Calculated properties

crystal  symmetry  case  functional  result
Ta₂Nb(100) slab  I4/mmm, no. 139  film thickness 8.2 Å  vdW-DF-cx  electronic density of states near the Fermi level (within about 0.2 eV) 0.872 states/eV per atom
RuCoCu₂Al₅(010) slab  Imm2, no. 44  film thickness 6.2 Å  GGA-PBEsol  electronic density of states near the Fermi level (within about 0.2 eV) 0.617 states/eV per atom; spin polarisation near the Fermi level 1.24 %; highest spin moment of any atom 0.389 μB
RuCo₃Cu  R3m, no. 160  -  GGA-PBEsol  electronic density of states near the Fermi level (within about 0.2 eV) 1.121 states/eV per atom; spin polarisation near the Fermi level -32.36 %; shear modulus (VRH average) 106.7 GPa; Young's modulus (Voigt–Reuss–Hill average) 276.9 GPa; elastic tensor component C11 414.1 GPa; elastic tensor component C12 166.6 GPa
TaNiSi  R-3m  (11-20) surface, 5.8 Å film  GGA-PBEsol  electronic density of states near the Fermi level (within about 0.2 eV) 0.782 states/eV per atom